| compound | symmetry | theory | result |
|---|---|---|---|
| rhombohedral CaIn4MnO8 | R3m | HSE | largest sphere-integrated Mn moment magnitude 4.24 μB |
| orthorhombic Cs2O3Rh | Cmcm | HSE | largest sphere-integrated Rh moment magnitude 0.44 μB; largest sphere-integrated O moment magnitude 0.20 μB |